First-principles data

[rev-vdW-DF2] Co(acac)2 adsorbed on Co/Si-terminated CoSi(100) precovered with 3.8 I per nm², 1.56 nm² cell, acac: acetylacetonate (remark: this method missed its lab check on clean surfaces; a pose with a barely broken bond is lower; an adsorbed state may be short-lived; the search may have missed a lower arrangement of the layer): adsorption energy, with more negative values meaning stronger binding = -2.02 eV, ΔE_ads relative to the clean surface (positive = weaker adsorption) = 0.88 eV